Simulation summary

Q: What does RPBE//r2SCAN+rVV10 give for the reaction O-H* + SiH3(NEt2) → O-SiH3* + HNEt2 (first ligand exchange) on α-cristobalite SiO2(101) with 4.9 single silanols per nm² (1.63 nm² cell) (remark: not checked against measurements)?
A: The energy of adsorption of the unreacted species (exothermic taken as negative) is 0.01 eV, the overall reaction energy ΔE (isolated reactants → isolated products) is -0.65 eV, the E(separated products) − E(separated reactants) at the best site found is -0.64 eV, the reaction energy from isolated reactants to adsorbed products (before desorption) is -0.34 eV and the ΔE$_{des}$ (gaseous product) is -0.31 eV.